Calculated properties

| formula | symmetry | case | functional | closest sodium–oxygen distance, charge state +2 [Å] | magnitude of the Na displacement from its lattice site for defect charge +2 [Å] | closest sodium–oxygen distance, charge state +1 [Å] | magnitude of the Na displacement from its lattice site for defect charge +1 [Å] | closest sodium–oxygen distance, charge state 0 [Å] | magnitude of the Na displacement from its lattice site for defect charge 0 [Å] |
|---|---|---|---|---|---|---|---|---|---|
| cubic Sc2O3 | Ia-3 | Na atom occupying a Sc lattice site, at the 8a Wyckoff position with 6 O nearest neighbours, average distance 2.12 Å | HSE | 2.14 | 0.71 | 2.14 | 0.62 | 2.30 | 0.05 |